Calculated properties

Task: estimate the r²SCAN+rVV10 result for a lone Si ad-atom on Cu(100) (remark: not checked against measurements).
Answer: adatom binding energy relative to the free atom (negative = bound) -4.959 eV